{"compound": "La2SnO5", "space_group": "Pnma", "system": "(010) surface", "method": "r2SCAN", "surface energy [J/m2]": 0.96}
{"compound": "Ca5Al2Sb6 (041) surface", "space_group": "Pbam", "method": "r2SCAN", "surface energy [J/m2]": 0.60}
{"compound": "Zr8Re (31-2) surface", "space_group": "C2/m", "method": "r2SCAN", "surface energy [J/m2]": 1.79}
{"compound": "LaGaTeO6", "space_group": "P312", "system": "temperature: 300", "method": "r2SCAN", "lattice thermal conductivity along c at 300 K by the Boltzmann equation in r2SCAN [W/(m K)]": 6.49}
{"compound": "Ta2CN", "space_group": "P4/mmm", "method": "r2SCAN", "formation energy [eV/atom]": -0.84}
{"compound": "HgCd2ZnSe4", "space_group": "I-42m", "system": "temperature: 300", "method": "r2SCAN+rVV10", "lattice thermal conductivity in its best direction at 300 K by the Boltzmann equation in r2SCAN [W/(m K)]": 1.34, "mean lattice thermal conductivity with one isotope of each element at 300 K by the Boltzmann equation in r2SCAN [W/(m K)]": 1.35, "share of the heat-carrying phonons' scattering that is by four-phonon collisions in r2SCAN with dispersion forces at 300 K [%]": 37, "free path beyond which half of the heat is carried at 300 K by the Boltzmann equation in r2SCAN [nm]": 16.3, "lattice thermal conductivity along a at 300 K by the Boltzmann equation in r2SCAN [W/(m K)]": 1.34, "lattice thermal conductivity along b at 300 K by the Boltzmann equation in r2SCAN [W/(m K)]": 1.34}
{"compound": "Li2Cd3GeTe3Se3", "space_group": "P1", "method": "r2SCAN", "bulk modulus [GPa]": 31}
{"compound": "KMn4As3", "space_group": "P4/mmm", "method": "r2SCAN", "formation energy [eV/atom]": -0.57}
{"compound": "monoclinic barium bismuthate", "space_group": "C2/m", "method": "r2SCAN", "calculated band gap [eV]": 0.29}
{"compound": "La2Y", "space_group": "P63/mmc", "method": "PBEsol", "bulk modulus [GPa]": 31}
{"compound": "strontium aluminate (SrAl2O4)", "space_group": "P21", "system": "temperature: 300", "method": "Boltzmann equation in PET-MAD, on a structure that the potential relaxed and DFT didn't", "mean lattice thermal conductivity at 300 K by the Boltzmann equation in a learned potential [W/(m K)]": 2.33, "lattice thermal conductivity in its best direction at 300 K by the Boltzmann equation in a learned potential [W/(m K)]": 2.67, "lattice thermal conductivity in its worst direction at 300 K by the Boltzmann equation in a learned potential [W/(m K)]": 2.01, "ratio of the best direction's lattice thermal conductivity to the worst's at 300 K by the Boltzmann equation in a learned potential": 1.33, "mean lattice thermal conductivity with one isotope of each element at 300 K by the Boltzmann equation in a learned potential [W/(m K)]": 2.33, "mean width of the phonons, as a share of their frequency, at 300 K by the Boltzmann equation in a learned potential [%]": 2.30}
{"compound": "In2SeS2", "space_group": "I41md", "system": "(100) surface", "method": "r2SCAN+rVV10", "surface energy [J/m2]": 0.58}
{"compound": "Ga3AlN4 (210) surface", "space_group": "Pmn21", "method": "r2SCAN", "surface energy [J/m2]": 2.00}
{"compound": "Ca2InGa2GeSi2O12F", "space_group": "P21/m", "method": "HSE06", "calculated least direct gap [eV]": 5.20}
{"compound": "Zn6Mn5Ge3N14", "space_group": "R3", "system": "j: 0.85, double counting: fixed, bands: r2scan, kelvin: 600, wavelength: 5000", "method": "r2SCAN+DMFT at 600 K with J = 0.85 eV, no U on the anions and a fixed double counting, paramagnetic, from the conductivity under 0.5 eV", "plasma energy of the conductivity under 0.5 eV by DMFT [eV]": 2.22}
{"compound": "Mg2InO2(BO3)", "space_group": "P2/m", "method": "PBEsol", "bulk modulus [GPa]": 136}